Simulation summary

rev-vdW-DF2 predicts that CH4/C54-TiSi2(001), clean surface (0.64 intact molecules per nm²) (remark: not checked against measurements; the thin slab distorts; the surface is metastable, as it has a lower form) has an adsorption energy (negative if bound) of -0.28 eV.

ωB97M-V//ωB97X-D3(BJ) predicts that the gas-phase dissociative ionization e⁻ + VO(OiPr)3 → V(OiPr)3⁺ + O + 2 e⁻ (remark: not checked against measurements) has a thermochemical threshold at 0 K of 12.29 eV.

PBE0-D3(BJ)//ωB97X-D3(BJ) predicts that gaseous IrCp(py) (name: (cyclopentadienyl)(pyridine)iridium) (remark: not checked against measurements) has a first vertical ionization energy of 7.33 eV and an adiabatic IP (cation undergoes rearrangement) of 6.67 eV.

B2GP-PLYP-D3(BJ)//ωB97X-D3(BJ) gives dissociative ionization of gaseous Zr(SiH3)Cl3 to ZrCl3⁺ + SiH3 + 2e⁻ by electron impact (remark: not checked against measurements) a thermochemical threshold at 0 K of 10.25 eV.